DFT results

PBEsol ΔSCF on r2SCAN+rVV10 geometries run on adsorbate-free Co (0001) facet, surface Co atom (bonded to 9 Co, and to C and O of the adsorbate; level with the adsorbate-free surface's top heavy atom) beside intact adsorbed CF3COOH, coverage 1.19 × 10¹⁴ cm⁻² (remark: its lab check passed, but had no case like this; about the mean of a spin-split line) finished: EB(Co 2p3/2) − EB(substrate Co 2p3/2) = -0.01 eV